Crystal	Symmetry	Case	Theory	Remark	Result
CH2CHCHO* + O* -> CH2CHCO* + OH* on Rh (111)	-	-	harmonic transition-state theory on RPBE//rev-vdW-DF2	-	log₁₀(k1/s⁻¹), forward step, per site with θ = 1 for each adsorbed reactant, T = 200 °C -0.8; log₁₀(k1/s⁻¹), forward step, per site with θ = 1 for each adsorbed reactant, T = 300 °C 1.7; log₁₀(k1/s⁻¹), forward step, per site with θ = 1 for each adsorbed reactant, T = 400 °C 3.5; log10 of the backward rate constant in site⁻¹ s⁻¹ at 300 °C and unit coverages 1.1
Ir_2 cluster adsorbed on Pt(111)	-	no reaction with the surface	RPBE	the same calculation in r2SCAN+rVV10 missed its lab check	energy of the heaped or upright form less the flat-lying form 1.54 eV
polar orthorhombic (Pca21) Hf0.5Zr0.5O2 with Gd on 3.12% of the cation sites, Ga on 3.12% of the cation sites and compensating vacancies on 1.56% of the O sites	-	stress-free, one quasi-random Hf15Zr15GdGaO63 cell, uniform polarization reversal through the tetragonal structure	r²SCAN+rVV10	this method missed its lab check; real films switch at far lower fields	intrinsic switching field from the maximum slope of the energy path, forward 8.8 MV/cm; Ec,int from the path's maximum slope, backward direction 5.8 MV/cm
WSi2	No. 139	C11b-type structure, fully relaxed shear deformation in the (001)[110] system	r²SCAN	-	bond length d of the most stretched Si–Si pair at a shear strain of 0% 2.628 Å; bond length d of the most stretched Si–Si pair at a shear strain of 1.4% 2.648 Å; bond length d of the most stretched Si–Si pair at a shear strain of 3.5% 2.679 Å; bond length d of the most stretched Si–Si pair at a shear strain of 7% 2.733 Å; bond length d of the most stretched Si–Si pair at a shear strain of 10.5% 2.788 Å; bond length d of the most stretched Si–Si pair at a shear strain of 14% 2.843 Å
amorphous Ga-Zn oxide (Ga:Zn = 5:1)	-	Zn atom (bonded to 3 O; to 4 O without the defect; 3.18 Å from the defect) at interstitial H (charge -1; as a hydroxyl; nearest metals Ga at 2.5 Å, Ga at 2.6 Å, Ga at 2.6 Å, Ga at 2.7 Å and Ga at 2.8 Å)	r²SCAN	such values missed their lab check; a learned potential made the glass; metals trap two of the electrons, and in HSE06 such forms are almost never as stable as charge +1	⁶⁷Zn C_Q 45.2 MHz; asymmetry parameter η of the electric field gradient tensor 0.63
gas-phase reaction Hf(CH3O)(MeCp)2(CH3) + cyclo[NHSiH2NHSiH2] → Hf(cyclo[NSiH2NHSiH2])(CH3O)(MeCp)(CH3) + MeCpH	-	second reactant: a molecular model of a silazane ring of two Si; surface modeled: silicon nitride; MeCpH: 1-methylcyclopentadiene	ωB97X-D3(BJ)	a structure keeps a stray imaginary mode	activation entropy ΔS‡ at 298 K and 1 bar for the singlet pathway from isolated reactants -180.5 J/(mol K); ZPVE term in the enthalpy barrier for the singlet channel with respect to infinitely separated reactants -9.5 kJ/mol
initially bare Ir(111), after adsorbing 1.3 F per nm²	-	reaction F(g) → F(surface), 0.76 nm² cell	r²SCAN+rVV10	this method missed its lab check	cumulative average reaction energy up to this coverage, starting from zero -3.51 eV
wurtzite GaN with Lu replacing Ga at the 180° domain wall on (21-30)	-	IDB*-type boundary kinked every 2½ cells, advancing by displacement of its kinks, defect in the 0 charge state, 87 Å² of wall per defect	LDA on r²SCAN+rVV10 geometries	not checked against measurements	E_bind (defect–wall, positive when attractive) 0.113 eV; absolute domain-to-domain energy difference of the defect 0.000 eV